Y4FeGa12 (Im-3m) by r2SCAN meta-GGA => site moments (Fe) 2.38 μB
HfCo$_{4}$Ga$_{3}$ (P4/mmm) by r2SCAN meta-GGA => states at Fermi level with spin-orbit coupling 0.28 per eV per atom